harmonic transition-state theory on RPBE//rev-vdW-DF2 run on elementary step RhCl(CO)₂* + Al* → Rh(CO)₂* + AlCl* on Rh(100) finished: log10 of the forward rate constant in s⁻¹ (200 °C, per site at unit coverages) = 10.5, log10 of the forward rate constant in s⁻¹ (300 °C, per site at unit coverages) = 10.9, log10 of the forward rate constant in s⁻¹ (400 °C, per site at unit coverages) = 11.1, log10 of the backward rate constant in s⁻¹ (300 °C, per site at unit coverages) = 1.6
harmonic transition-state theory on rev-vdW-DF2 run on reaction Hf(MeCp)N* → Hf(MeCp)* + N* on Hf/N-terminated HfN(100) (remark: this method missed its lab check on barriers; the saddle has no imaginary mode on a rigid slab) finished: log10 of the forward rate constant in s⁻¹ (200 °C) = -16.1, log10 of the forward rate constant in s⁻¹ (300 °C) = -11.1, log10 of the forward rate constant in s⁻¹ (400 °C) = -7.6, log10 of the backward rate constant in s⁻¹ (300 °C, per site at unit coverages) = 10.9
harmonic transition-state theory on optB88-vdW//rev-vdW-DF2 run on elementary step HCOOH* → HCOO* + H* on O-covered Ru(0001) with 9.8 preadsorbed O atoms per nm², supercell area of 1.02 nm² (remark: the same calculation in rev-vdW-DF2 missed its lab check on clean surfaces' barriers) finished: log10 of the forward rate constant in s⁻¹ (200 °C) = 6.1, log10 of the forward rate constant in s⁻¹ (300 °C) = 7.2, log10 of the forward rate constant in s⁻¹ (400 °C) = 8.0, log10 of the backward rate constant in s⁻¹ (300 °C, per site at unit coverages) = 4.5
harmonic transition-state theory on optB88-vdW//rev-vdW-DF2 run on elementary step Ir(acac)3* → Ir(acac)2* + acac* on Ir(111) with 3.7 CH₃ nm⁻² preadsorbed, 1.61 nm² cell, acac: acetylacetonate (remark: the same calculation in rev-vdW-DF2 missed its lab check on clean surfaces' barriers; DFT didn't follow the whole path; may be too fast, as any rise to the separated fragments isn't counted) finished: log10 of the forward rate constant in s⁻¹ (200 °C) = -1.9, log10 of the forward rate constant in s⁻¹ (300 °C) = 0.8, log10 of the forward rate constant in s⁻¹ (400 °C) = 2.8
harmonic transition-state theory on optB88-vdW//rev-vdW-DF2 run on dissociation of adsorbed SiH₃CH₃ into SiH₂CH₃* and H* on Si-terminated Mo₃Si(110) bearing 3.7 N(CH₃)₂ per nm², supercell area of 1.35 nm² (remark: the same calculation in rev-vdW-DF2 missed its lab check on clean surfaces' barriers; the layer rearranges into a higher form than its reference, and a lower one may exist; the search may have missed a lower arrangement of the layer) finished: log10 of the forward rate constant in s⁻¹ (200 °C) = 9.4, log10 of the forward rate constant in s⁻¹ (300 °C) = 10.1, log10 of the forward rate constant in s⁻¹ (400 °C) = 10.6, log10 of the backward rate constant in s⁻¹ (300 °C, per site at unit coverages) = 10.9, log10 of the reaction probability per collision from the gas (300 °C, if the layer doesn't block it) = 0.0
harmonic transition-state theory on r²SCAN+rVV10//rev-vdW-DF2 run on elementary step PtF₆* + B* → PtF₅* + BF* on Pt(111) (remark: the same calculation in rev-vdW-DF2 missed its lab check on barriers) finished: log10 of the forward rate constant in s⁻¹ (200 °C, per site at unit coverages) = 7.3, log10 of the forward rate constant in s⁻¹ (300 °C, per site at unit coverages) = 8.2, log10 of the forward rate constant in s⁻¹ (400 °C, per site at unit coverages) = 8.9, log10 of the backward rate constant in s⁻¹ (300 °C, per site at unit coverages) = -18.3
harmonic transition-state theory on r²SCAN+rVV10//rev-vdW-DF2 run on the reaction Al(iPr-amd)(C2H5)2* → Al(iPr-amd)(C2H5)* + C2H5* on Al/Cu-terminated θ-CuAl2(101), iPr-amd: N,N'-diisopropylacetamidinate (remark: the same calculation in rev-vdW-DF2 missed its lab check on barriers) finished: log10 of the forward rate constant in s⁻¹ (200 °C) = 10.6, log10 of the forward rate constant in s⁻¹ (300 °C) = 10.9, log10 of the forward rate constant in s⁻¹ (400 °C) = 11.2, log10 of the backward rate constant in s⁻¹ (300 °C, per site at unit coverages) = 1.9, log10 of the reaction probability per collision from the gas (300 °C) = -0.2
harmonic transition-state theory on rev-vdW-DF2 run on reaction Mo((CH3)3CN)2Cl2* → Mo((CH3)3CN)Cl2* + (CH3)3CN* on Mo(110) precovered with 2.3 (CH3)3CN per nm², supercell area of 1.75 nm² (remark: this method missed its lab check on clean surfaces' barriers; it may split as it lands; the barrier may be too high, as the path starts above the reactants' lowest state; may be too fast, as any rise to the separated fragments isn't counted) finished: log10 of the forward rate constant in s⁻¹ (200 °C) = -3.8, log10 of the forward rate constant in s⁻¹ (300 °C) = -1.0, log10 of the forward rate constant in s⁻¹ (400 °C) = 1.0